HSE06-D3(BJ)//r2SCAN+rVV10 run on α-cristobalite SiO2(101) with 4.9 single silanols per nm², reaction O-H* + SiH3(NEt2) → O-SiH3* + HNEt2 (first ligand exchange), 1.63 nm² cell finished: lowest unoccupied eigenvalue of the final-state slab (E_vac = 0, any gas-phase product removed) = -1.30 eV
r2SCAN run on Si in Fd-3m, interstitial Au at the perfect screw dislocation, Burgers vector 1/2⟨110⟩, line along ⟨110⟩, core structure: glide set, reconstructed with a double period, one defect per 15.4 Å of line (remark: not checked against measurements) finished: charge transition level ε(+1/0) at the dislocation core, relative to the bulk VBM = 0.41 eV, charge transition level ε(0/-1) at the dislocation core, relative to the bulk VBM = 0.53 eV, +1/0 charge-state transition energy in the bulk crystal, away from the dislocation, referenced to the bulk valence band edge = 0.68 eV, 0/-1 charge-state transition energy in the bulk crystal, away from the dislocation, referenced to the bulk valence band edge = 0.70 eV
HSE06 on r2SCAN geometries run on amorphous In-Ga-Zn oxide (In:Ga:Zn = 1:3:6), O atom (bonded to 1 Ga and 3 Zn; 3.33 Å from the defect) at interstitial H (charge -1; as a hydroxyl; nearest metals Ga at 2.5 Å, Zn at 2.7 Å, Ga at 2.8 Å, Zn at 2.9 Å and In at 2.9 Å) (remark: such values missed their lab check; a learned potential made the glass; metals trap two of the electrons, and in HSE06 such forms are almost never as stable as charge +1; includes a lasting rearrangement of the glass) finished: ¹⁷O quadrupole coupling C_Q (eQV_zz/h) = 2.31 MHz
r2SCAN run on Pd at the Σ13 (431)[-111] symmetric tilt grain boundary in bcc Mo, one solute atom per 1.01 nm² (remark: only its sign was checked against measurements) finished: solute-induced change in the work of separation per solute atom in the Rice-Wang model, solute staying where cleavage leaves it (negative = embrittling) = -0.82 eV, change in the Griffith work of interfacial separation due to the solute (solute left at the site where cleavage finds it) = -0.13 J/m²
r2SCAN+rVV10 run on a free-standing (101) film of 6 cation layers cut from tetragonal (P42/nmc) ZrO2, indexed on a 3.6 × 3.6 × 5.2 Å cell, with 2 H2O taken up on each face, doped with 1 La for Zr and 1 interstitial H per 45 Å² cell, dopants in the middle layers (remark: not checked against measurements) finished: mean effective co-ordination number of lanthanum = 7.7, ⟨d_bond⟩ of La = 2.445 Å, average net Bader charge per La atom = 2.16 e, minimum La–H distance = 3.09 Å, average change in the vectors between bonded atoms far from any dopant = 0.06 Å
r2SCAN run on additional rhodium atom in the amorphous LaAlO3 matrix, charge +1, mean over cells (remark: a learned potential made the glass) finished: Bader charge on the rhodium (Rh) atom before migration = 0.45 e, total magnetic moment in the initial state of migration = 0.0 Bohr magnetons, first-neighbor distance of Rh at the starting point of the migration path = 2.04 Å, elastic strain energy of the glass network at the start of migration = 1.60 eV
r2SCAN run on a-InZnO (In:Zn = 1:2), Zn atom (bonded to 4 O; 2.42 Å from the defect) at interstitial H (charge -1; as H on metal; nearest metals Zn at 1.6 Å, In at 2.2 Å, Zn at 2.4 Å, In at 3.1 Å and Zn at 3.1 Å) (remark: not checked against measurements; a learned potential made the glass; usually not the lowest form at this charge; without the cell's charged background, about 0.2 eV higher per unit of positive charge; with the core hole its sign may differ) finished: Zn 1s binding energy shift in the initial-state approximation, relative to the Zn mean in the pristine film = 0.12 eV, change in the atom's initial-state Zn 1s binding energy on introducing the defect = 0.10 eV
HSE06 run on GaN, complex formed by Sn replacing Ga and Li replacing Ga, charge 0, spin 1/2, about C1 symmetry, nucleus: N with 3 Ga at 1.94 to 1.95 Å and 1 Li at 2.34 Å, with the most spin finished: ¹⁴N principal hyperfine coupling constant (smallest in magnitude) = -8.17 MHz, principal component of A(¹⁴N) with the second-largest magnitude = -8.23 MHz, A(¹⁴N) principal value (largest in magnitude) = 102 MHz, core-polarization contribution to the ¹⁴N isotropic hyperfine coupling constant = -37.1 MHz
r2SCAN+rVV10 run on otherwise H-covered Ge(110), reaction B(CH3)3(g) → B(CH3)2* + CH3* (dissociative adsorption) at two bonded surface atoms (bare Ge and bare Ge), 1.36 nm² cell finished: ZPE shift of the forward reaction barrier, from the adsorbed state = -0.03 eV, zero-point correction to ETS, with the separated reactants as the zero of energy = -0.03 eV, zero-point energy correction to the adsorption energy before reaction = 0.00 eV, ZPE(product) − ZPE(separated reactants) = 0.01 eV
rev-vdW-DF2 run on Al(N(CH3)2)(hfac) adsorbed on Al/Cu-terminated η2-CuAl(001) (axes b < c < a), hfac: hexafluoroacetylacetonate finished: net charge of the adsorbed species by Bader analysis = -1.51 e, work function shift on adsorption at 1 adsorbate per 1.48 nm² = -0.05 eV, top harmonic vibrational frequency of the adsorbed species = 3105 cm^-1
r2SCAN run on Al3Ti in I4/mmm, #139, freestanding [100]-oriented nanowire, 1.58 nm in diameter,, D022 structure, 48 atoms per repeat, as Al36Ti12 finished: proportion of bulk bonds up to 3.24 Å long missing from the unrelaxed as-cut structure = 18 %, fraction of undercoordinated atoms in the ideal bulk-cut structure = 54 %
PBEsol (partly with r2SCAN force constants) + T-matrix and Boltzmann transport run on rutile GeO2 in P42/mnm, #136, C replacing O, charge -1, 1 unpaired electron, no free-carrier scattering, 1e20 defects/cm³, averaged over directions (remark: the same calculation in r2SCAN missed its lab check on dopants that give free carriers; the defect's scattering is probably a little low; leaves out scattering by the defect's spin or reorientation) finished: phonon heat conductivity at a temperature of 200 K = 68.1 W/(m·K), phonon heat conductivity at a temperature of 400 K = 29.3 W/(m·K), phonon heat conductivity at a temperature of 600 K = 18.7 W/(m·K)